Ra3SeTe2 (P-3m1) / HSE06 hybrid DFT / calculated Eg^dir 2.82 eV / bandgap calculated with spin–orbit coupling (SOC) 2.30 eV / calculated lowest direct bandgap including spin-orbit interaction 2.49 eV
antifluorite rubidium(I) oxide (Fm-3m) / HSE06 hybrid DFT / calculated Eg^dir 3.50 eV / bandgap calculated with spin–orbit coupling (SOC) 2.77 eV
C9H9ClCuN5 (P-1) / HSE06 hybrid DFT / calculated Eg^dir 3.81 eV / bandgap calculated with spin–orbit coupling (SOC) 3.78 eV
ClF4Fr (C2/c) / r2SCAN meta-GGA / calculated Eg^dir 4.23 eV / bandgap calculated with spin–orbit coupling (SOC) 4.21 eV / calculated lowest direct bandgap including spin-orbit interaction 4.22 eV
RbAsBrF3 (P-1) / HSE06 hybrid DFT / calculated Eg^dir 5.25 eV / bandgap calculated with spin–orbit coupling (SOC) 5.11 eV
O8Pb5Te (P21/c) / HSE06 hybrid DFT / calculated Eg^dir 3.38 eV / bandgap calculated with spin–orbit coupling (SOC) 3.02 eV / calculated lowest direct bandgap including spin-orbit interaction 3.23 eV
Cs4HfS4 (I-42m) / HSE06 hybrid DFT / calculated Eg^dir 4.04 eV / bandgap calculated with spin–orbit coupling (SOC) 4.03 eV / calculated lowest direct bandgap including spin-orbit interaction 4.03 eV
Ba2H6MnO6 (P21/c) / HSE06 hybrid DFT / calculated Eg^dir 3.96 eV
KV(HPO3)2 (Cmc21) / HSE06 hybrid DFT / calculated Eg^dir 2.95 eV
HLaLiSb (P4/nmm) / HSE06 hybrid DFT / calculated Eg^dir 0.43 eV / bandgap calculated with spin–orbit coupling (SOC) 0.31 eV / calculated lowest direct bandgap including spin-orbit interaction 0.36 eV
C12H10ClNO2Ru (P-1) / HSE06 hybrid DFT / calculated Eg^dir 3.58 eV / bandgap calculated with spin–orbit coupling (SOC) 3.48 eV
CsLiPbSe2 (C2/m) / HSE06 hybrid DFT / calculated Eg^dir 2.28 eV / bandgap calculated with spin–orbit coupling (SOC) 1.95 eV / calculated lowest direct bandgap including spin-orbit interaction 2.05 eV
FeMnO8P2 (Pmc21) / r2SCAN+U / calculated Eg^dir 1.49 eV
LaAcNb2O8 (I-4) / HSE06 hybrid DFT / calculated Eg^dir 5.86 eV / bandgap calculated with spin–orbit coupling (SOC) 5.75 eV / calculated lowest direct bandgap including spin-orbit interaction 5.84 eV
P6Se18Zn4 (C2/m) / r2SCAN+rVV10 / calculated Eg^dir 1.17 eV
LaYbS3 (Pnma) / HSE06 hybrid DFT / calculated Eg^dir 2.08 eV
C5H6S4 (C2/c) / HSE06 hybrid DFT / calculated Eg^dir 3.01 eV / bandgap calculated with spin–orbit coupling (SOC) 2.97 eV
indium(II) sulfide (InS) (R3m) / HSE06 hybrid DFT / calculated Eg^dir 1.76 eV / bandgap calculated with spin–orbit coupling (SOC) 1.07 eV [lab value: InS (orthorhombic, Pnnm): band gap = 2.07 eV (4.2 K); InS (β, orthorhombic): smallest direct gap = 2.58 eV]
Br6CsGaNp (P312) / r2SCAN+rVV10 / calculated Eg^dir 1.07 eV / bandgap calculated with spin–orbit coupling (SOC) 1.03 eV
Ba2Nb4O18Ti3 (P21/c) / HSE06 hybrid DFT / calculated Eg^dir 4.44 eV / bandgap calculated with spin–orbit coupling (SOC) 4.35 eV
BaKPS4 (Pnma) / r2SCAN+rVV10 / calculated Eg^dir 2.56 eV
C20H18N2O6 (P-1) / HSE06 hybrid DFT / calculated Eg^dir 0.83 eV / bandgap calculated with spin–orbit coupling (SOC) 0.73 eV
KTlMnF6 (P-31c) / HSE06 hybrid DFT / calculated Eg^dir 2.73 eV / bandgap calculated with spin–orbit coupling (SOC) 2.72 eV
TiP2O6F2 (P-3m1) / HSE06 hybrid DFT / calculated Eg^dir 4.08 eV / bandgap calculated with spin–orbit coupling (SOC) 4.08 eV